PBE gives a neutral Al-on-Ga antisite (Al$_\text{Ga}$) (site 1 of 3) in gallium aluminum oxide (Ga$_{3}$AlO$_{6}$) in R3 (40-atom cell) an average outward displacement of the defect's nearest neighbors of -0.059 angstrom and a largest displacement of a host atom of 0.075 angstrom.

PBE+D3(BJ) gives Hg substituting for In in Cu2InGaO4 in P-3m1 (1 in 4) (remark: doubtful: the run may have ended in a false, metastable or unconverged electronic or spin state) a net magnetic moment of the simulation cell (spin only) of 0.011 μB and a maximum site-projected spin moment of 0.001 μB.

PBE+D3 predicts that a neutral Se-on-S antisite (Se$_\text{S}$) (site 1 of 3) in Cd$_{4}$S$_{3}$Se in P3m1 (32-atom cell, from the pure elements) (remark: doubtful: it includes the strain energy of another functional's geometry) has a formation energy E$_{f}$ of 0.20 eV.

SevenNet-0 (machine-learned potential) gives a sheet of gallium telluride (GaTe) an in-plane ⟨Y$_{2D}$⟩ of 47.76 N/m.